DFT results

According to B3LYP-D4/C-PCM with no outer waters, the monocation [ZrF3(H2O)5]⁺ in water solution (distorted square antiprismatic, singlet) has a shortest bond distance d(Zr–F) of 1.981 Å, a maximum Zr–F bond length of 1.996 Å, a shortest Zr–O(water) distance of 2.309 Å and a longest Zr–OH2 bond length of 2.426 Å.